Within DFT-r2SCAN, IrMgSi2 (#63) is found to have a N(E_F) of 0.26 per eV per atom.
Al2Ca2Cu (#71) was studied in DFT-r2SCAN, where its N(E_F) equals 0.44 per eV per atom.
Within DFT-r2SCAN, tongbaite (C2Cr3) is found to have a N(E_F) of 0.47 per eV per atom.
Within DFT-r2SCAN, GaTmZn (#194) is found to have a N(E_F) of 0.37 per eV per atom.